Si-Ge bond oxidation in an aqueous medium with H2O2 as the oxidizing agent (SiGe represented by a Si(GeH3)(OH)2-GeH3 cluster), multistep oxidation, 1 extra explicit water, 1 M etchant by ωB97M-V/SMD//B3LYP-D4 (remark: this method missed its lab check; ωB97M-V's barriers for Ge and SiGe are far above those from measured etch rates) -> electronic part (gas phase) of the Gibbs activation barrier at 25 °C 54.5 kJ/mol, continuum solvation term of the activation Gibbs energy ΔG‡ at 25 °C -4.5 kJ/mol, vibrational zero-point term in the activation Gibbs energy at T = 25 °C 1.4 kJ/mol, thermal enthalpy correction to ΔG‡ (excluding ZPE) at 25 °C -4.2 kJ/mol, -TΔS term in the Gibbs free energy barrier at 25 °C 58.3 kJ/mol
periclase (magnesium oxide), vanadium atom occupying a Mg lattice site, most stable configuration of each charge state by HSE (remark: the supercell may bias an open shell's anisotropy; not checked against measurements) -> hydrostatic strain-induced shift in formation energy for charge state q = 0 at ΔV/V = -1.5% 29 meV, hydrostatic strain-induced shift in formation energy for charge state q = 0 at ΔV/V = +1.5% -27 meV, ΔEf at -2% biaxial strain in the (001) plane, lowest-energy defect orientation, q = 0 66 meV, ΔEf at +2% biaxial strain in the (001) plane, lowest-energy defect orientation, q = 0 -36 meV, formation energy at -1% strain under [110] uniaxial stress relative to the unstrained crystal, charge state 0, energetically most favourable orientation 12 meV, formation energy at +1% strain under [110] uniaxial stress relative to the unstrained crystal, charge state 0, energetically most favourable orientation -12 meV
polar orthorhombic Hf0.5Zr0.5O2 (space group Pca2_1) with 3.12% of the cations replaced by La and 1.56% of the anions replaced by F, at zero stress, one Zr16Hf15LaO63F SQS realization, spatially uniform switching, roles of polar and spacer layers exchanged by GGA-PBEsol (remark: not checked against measurements) -> total energy change on polarization reversal with the dopant configuration frozen 14.9 meV per formula unit, spontaneous polarisation along c, taken as half the switched charge 52.1 μC cm⁻²
baddeleyite-type hafnium oxide, defect pair of a S atom occupying an O lattice site and a Ti atom occupying a Hf lattice site, charge -2, spin 1, on the O site with 3 Hf at a mean 2.08 Å, about C1 symmetry, nucleus: Hf with 6 O at 2.02 to 2.29 Å and 1 S at 2.51 Å, 3.46 Å from the atom with the most spin by DD-PBE0 on HSE06 geometries -> ∫(ρ↑ − ρ↓) dV over the atom's Voronoi cell 0.009 electrons
a-SiO2 with 4.1 F atoms/nm², etch step (*O)2SiF2 + HCl(g) → (*O)SiClF2 + *OH (HCl breaking the Si-O back bond; once the site has reacted with 1 HF), Si center, neighbors before reaction F (1.56 Å), F (1.57 Å), O (1.60 Å) and O (1.60 Å), scission of the 1.60 Å bond, 1.45 nm² cell by rev-vdW-DF2//r2SCAN+rVV10 (remark: r2SCAN+rVV10 missed its lab check on barriers; one patch of a glass that a learned potential made; one site of one small amorphous model; the surface is metastable, as it has a lower form) -> activation barrier relative to the adsorbed reactants 1.24 eV, transition-state energy relative to the separated reactants 1.01 eV, backward activation energy Ea,b 0.88 eV, overall activation barrier ΔE‡ (largest uphill difference between any state and a subsequent one) 1.24 eV
bare GaAs(110) surface, reaction H2O(g) → OH* + H* (dissociative adsorption; OH goes to the Ga atom and H to the As atom) at two top atoms that face each other across a trough (bare Ga and bare As), periodic surface cell, 1.35 nm² by transition-state theory on r2SCAN+rVV10 (remark: this method missed its lab check on barriers) -> log10(rate/s⁻¹) per free site from the gas at 1 Torr, 400 °C 2.9, log10(rate/s⁻¹) per free site from the gas at 1 Torr, 550 °C 2.9, log10(rate/s⁻¹) per free site from the gas at 1 Torr, 700 °C 2.8, log10 of the surface reaction rate constant in s⁻¹, starting from the adsorbed state, at 400 °C 6.8, log10 of the surface reaction rate constant in s⁻¹, starting from the adsorbed state, at 550 °C 7.9, log10 of the surface reaction rate constant in s⁻¹, starting from the adsorbed state, at 700 °C 8.7
Mo on an interfacial Si site (coincidence interface, Si-terminated CoSi2(111) / Ta-terminated WC-type TaN(0001)), most favorable segregation site, 1 solute per 0.86 nm², supercell with 7:12 surface cells, rotation angle 10.9°, in-plane strains in TaN of -2.2% and -2.2% by r²SCAN (remark: an idealized interface, with no sites tried inside the TaN) -> shortest Mo-Si distance from the solute 2.41 Å, shortest Mo-Co distance from the solute 2.70 Å, q_Bader of the Mo solute 0.38 e, Voronoi volume of the Mo solute 13.0 Å3
a single Na adatom on Ru(0001) by r2SCAN+rVV10 (remark: the program warned about an electronic state) -> adatom–Ru bond length (shortest) at the most stable site 3.05 Å, adatom z coordinate at its ground-state site, with the clean surface's topmost atom at z = 0 2.63 Å, Bader charge at the lowest-energy site 0.83 e, adatom local spin magnetic moment, magnitude, by Hirshfeld analysis at the energetically most favorable site 0.00 Bohr magnetons
CCHCH2CHCCH2CH2CO* on Pt(111) by optB88-vdW//rev-vdW-DF2 (remark: the same calculation in rev-vdW-DF2 missed its lab check) -> formation energy referenced to gas-phase CH4, H2O and H2 7.05 eV
GaF3(01-12) slab at its fivefold-coordinated site, reaction Ga* + 3 F* + H2O(g) → Ga vacancy + GaF2(OH)(g) + HF(g) at a top Ga atom (originally bonded to 5 F), 2.01 nm^2 surface supercell by r2SCAN+rVV10 (remark: this method missed its lab check on which materials etch) -> energy of the overall reaction per atom removed 4.93 eV
nitrogen-doped polar orthorhombic Hf0.5Zr0.5O2 (space group Pca2_1), N on 3.12% of anion sites, compensating V_O on 1.56% of O sites, ε = -2% (biaxial), (001) film, Hf16Zr16O61N2 SQS supercell, uniform P reversal, spacer and polar layers trading places by r2SCAN+rVV10 -> mean distance moved by the anions relative to the cations 0.577 Å, effective charge of an anion over its travel -2.07 e
otherwise H-terminated Si(110), band of the bend of SiH bonded to three Si (the higher in wavenumber of 2 such; one mode per cell) at the reacting site after the step Si2H6(g) → SiH3* + SiH3* (at two bonded surface atoms (bare Si and bare Ge)), supercell cross-section 1.3 nm² by r2SCAN+rVV10 (remark: the product may have lower forms) -> harmonic frequency 657 cm^-1, harmonic wavenumber with deuterium substituted for hydrogen 484 cm^-1
gaseous AlMe2(acac), name: (acetylacetonato)dimethylaluminium by binary-encounter-Bethe (BEB) theory on G0W0 levels//ωB97X-D3(BJ) (remark: not checked against measurements) -> total electron ionization cross section at 70 eV 24.9 Å², total electron ionization cross section at 100 eV 24.3 Å², total electron ionization cross section at 200 eV 19.3 Å², total electron ionization cross section at 500 eV 11.4 Å², total electron ionization cross section at 1000 eV 6.90 Å²
reaction of HF with In(OH)2(H2O)–PH2 (model compound for InP) that cleaves the In–P linkage in aqueous solution, with 4 more explicit water molecules and 1 mol dm⁻³ etchant, entering group attaches to the metal first, not the most favourable route found by ωB97M-V/SMD//B3LYP-D4 (remark: this method missed its lab check; the metal has fewer neighbors than in many solids, so may react far more easily than its film; the metal may hold too few waters; ωB97M-V's barriers on metals are below measured ones) -> maximum Gibbs energy rise from the reactants or any minimum to a later transition state at 25 °C 95.9 kJ/mol
hexagonal lanthanum oxide (space group P-3m1), defect pair of an Al atom occupying a La lattice site and a N atom occupying an O lattice site, charge 0, spin 1/2, on the O site with 6 La at a mean 2.73 Å, about Cs symmetry, nucleus: O with 1 Al at 1.80 Å and 3 La at 2.55 to 2.66 Å, 3.2 Å from the atom with the most spin, mean of 2 alike by r2SCAN on HSE06 geometries (remark: this charge is never the stable one) -> CQ(¹⁷O) -1.41 MHz, ∫(ρ↑ − ρ↓) dV over the atom's Voronoi cell 0.021 electrons
gaseous NbO, name: niobium monoxide by binary-encounter-Bethe (BEB) theory on G0W0 levels//ωB97X-D3(BJ) (remark: not checked against measurements) -> total electron ionization cross section at 50 eV 7.74 Å², total electron ionization cross section at 70 eV 7.89 Å², total electron ionization cross section at 100 eV 7.56 Å², total electron ionization cross section at 200 eV 5.98 Å², total electron ionization cross section at 500 eV 3.54 Å², total electron ionization cross section at 1000 eV 2.15 Å²
polar orthorhombic (Pca21) Hf0.5Zr0.5O2 with Ca on 3.12% of the cation sites and Ta on 6.25% of the cation sites, stress-free, one quasi-random Zr15Hf14Ta2CaO64 cell, single domain, axis 1 the long one and 3 along the polarization as counted from fluorite by HSE (remark: not checked against measurements) -> elastic tensor component C11 352 GPa, elastic tensor component C22 403 GPa, elastic tensor component C33 395 GPa, elastic tensor component C23 129 GPa, elastic tensor component C13 100 GPa, elastic tensor component C12 134 GPa
CCCC(CF2)O adsorbed on the Al/Cu-terminated (101) surface of θ-CuAl2 by rev-vdW-DF2 (remark: the surface itself rearranges) -> shortest C–Al bond length between adsorbate and surface 1.96 Å, shortest C–Cu bond length between adsorbate and surface 2.04 Å, shortest O–Al bond length between adsorbate and surface 1.76 Å, max. C-C bond length (adsorbate) 1.46 Å, carbon–oxygen bond length in the adsorbate 1.36 Å, max. C-F bond length (adsorbate) 1.33 Å
Mg_4/AlN(10-10) (clean surface), most stable isomer not lying flat on the surface by r2SCAN+rVV10 -> shortest Mg-Mg bond length in the cluster 2.84 Å, minimum distance to surface N atoms 2.06 Å, ms of the cluster (Hirshfeld, net) 0.0 Bohr magnetons, cluster–support adhesion energy, E_adh (gas-phase cluster fixed in the adsorbed geometry as reference, positive for binding) 4.76 eV
Ge4Se3S (space group P-1), Co at an interstitial site, atomically ordered alloy by HSE (remark: a lower state may be missing; a charge may not be stable; this method missed its lab check on levels) -> photoluminescence linewidth at room temperature for recombination of a valence-band hole with the defect in charge state 0 0.39 eV
Pt2Si (diplatinum silicide) (space group I4/mmm), freestanding 1.43 nm thick membrane with (112) surface orientation, made, 7-atomic-layer film with current flowing along [11-1] at 300 K by PBEsol on rescaled r2SCAN geometries (remark: not checked against measurements) -> ballistic-limit G/W (chemical potential shift Δμ = -0.2 eV) 9.91 G₀/nm, ballistic-limit G/W (chemical potential shift Δμ = -0.1 eV) 10.1 G₀/nm, ballistic-limit G/W (chemical potential shift Δμ = +0.1 eV) 11.7 G₀/nm, ballistic-limit G/W (chemical potential shift Δμ = +0.2 eV) 12.5 G₀/nm
O dangling bond (backed by one Si) near the interface of SiO2 on the polar faces of 4H-SiC, 3.3 Å into the amorphous SiO2 from interface 1, the Si face, (0001), of 4H-SiC against SiO2, total charge +1, reaction: among the atoms of O-H + H on an anion, a step that breaks Si-C, O-H and O-H and forms C-H and O-H by r²SCAN (remark: one path at one site in one model; an end point may not be fully relaxed; the same calculation in HSE06 missed its lab check) -> E_initial (ref. neutral dangling bond + H2(g) + h⁺ at the 4H-SiC VBM) -3.89 eV
Ni2Al3 (space group P-3m1), vacancy-assisted Mg migration, Al-site substitutional–vacancy pair, vacancy also on the Al site by PBEsol on r2SCAN geometries (remark: not checked against measurements; the host rearranges differently round the pair and the lone vacancy; in the lowest pair an atom of Ni has filled the Al vacancy and left its own site empty) -> impurity–vacancy binding energy (positive if attractive) 0.43 eV
Al(hfac) adsorbed on Al/Cu-terminated η2-CuAl(001) (axes b < c < a), hfac: hexafluoroacetylacetonate by rev-vdW-DF2 -> q_Bader(ads) -1.45 e, work function change upon adsorption at one adsorbate per 1.48 nm² 0.40 eV, ω_max of the adsorbate (harmonic) 3105 cm^-1
β-silicon nitride, defect pair of a Ge atom occupying a Si lattice site and a Ge atom occupying a Si lattice site, total magnetization (μB): 1 for q = -1, 0 for q = -2, metastable minimum for q = -2 by r²SCAN (remark: one charge is never the lowest (negative U)) -> mass-weighted structural difference ΔQ = (Σ mi ΔR_i²)^½ between charge states -1 and -2 2.95 amu^½ Å, maximum atomic displacement between charge states -1 and -2 0.50 Å
hydroxylated α-Al2O3(0001), with 15.3 bridging OH per nm², reaction OH* + N2H4 → NHNH2* + H2O (surface group's replacement), 1.37 nm² cell by r2SCAN+rVV10 (remark: charges from the smooth valence density) -> Bader charge on the reacting O atom in the transition state -1.44 e, Bader charge on the reacting N atom in the transition state -1.07 e, Bader charge on the reacting H atom in the transition state 0.59 e
reaction Si2Cl6* → 2 SiCl3* on Ni/Si-terminated NiSi(111) precovered with 5.2 Cl per nm², cell cross-section 1.16 nm^2 by RPBE//rev-vdW-DF2 (remark: the search may have missed a lower arrangement of the layer; only an estimate, as no saddle converged; the clean surface's value is doubtful) -> change in transition-state energy from the clean surface, with both energies relative to the gas 2.68 eV
HfZrO4 (HZO) (space group Pc), defect pair of an Al atom occupying a Zr lattice site and a Ti atom occupying a Hf lattice site, polar orthorhombic phase, Hf and Zr in alternate (001) planes, charge -2, spin 1/2, about C1 symmetry, nucleus: O with 1 Ti at 2.11 Å, 2 Zr at 2.15 to 2.31 Å and 1 Hf at 2.18 Å, 2.11 Å from the atom with the most spin by HSE -> isotropic part of the ¹⁷O hyperfine tensor 2.68 MHz, A_dip(¹⁷O) (A∥ = A_iso + 2A_dip) -1.90 MHz, CQ(¹⁷O) -1.05 MHz, ηQ 0.22, ∫(ρ↑ − ρ↓) dV over the atom's Voronoi cell 0.016 electrons, PAW-sphere p spin population of the atom 0.001 electrons
reaction MoO2Br2(g) + 5 SiH2I2(g) → MoSi2(s) + SiBr2(g) + 2 SiO(g) + 5/2 H2(g) + 5 HI(g) + 5 I(g) by rev-vdW-DF2 (remark: this method missed its lab check, putting depositions too far uphill) -> reaction energy without zero-point or thermal corrections 13.52 eV, free energy of reaction, ΔGr, at 200 °C and a partial pressure of 1 bar for each gas 8.01 eV, free energy of reaction, ΔGr, at 300 °C and a partial pressure of 1 bar for each gas 6.93 eV, free energy of reaction, ΔGr, at 400 °C and a partial pressure of 1 bar for each gas 5.86 eV
Ge(111) with a single hydrogen atom chemisorbed on each first-layer germanium atom, etch step (*Ge)GeHCl2 + H2O(g) → *GeH + GeHCl2(OH)(g) (H2O breaking the last Ge-Ge back bond), supercell cross-section 1.25 nm² by RPBE//r2SCAN+rVV10 (remark: r2SCAN+rVV10 missed its lab check on barriers) -> activation barrier relative to the adsorbed reactants 1.71 eV, transition-state energy relative to the separated reactants 1.73 eV, ΔE‡_rev (adsorbed products → TS) 1.40 eV
Hf_N in free-standing monolayer h-BN by rev-vdW-DF2 (remark: the same atoms are lower as another defect; such values missed their lab check) -> (0/+1) CTL above the VBM 0.56 eV, (+1/0) transition level referenced to vacuum -5.42 eV, (−1/0) CTL above the VBM 3.06 eV, (0/-1) transition level referenced to vacuum -2.91 eV
outward diffusion of F at the Nb(110) surface, 1.6 F atoms/nm², from its most stable site up to 2.15 Å deep to that on the surface by BEEF-vdW + harmonic transition-state theory on rescaled rev-vdW-DF2 geometries and vibrations (remark: not checked against measurements) -> base-10 logarithm of the rate constant in s⁻¹ at 200 °C 10.1, base-10 logarithm of the rate constant in s⁻¹ at 300 °C 10.5, base-10 logarithm of the rate constant in s⁻¹ at 400 °C 10.8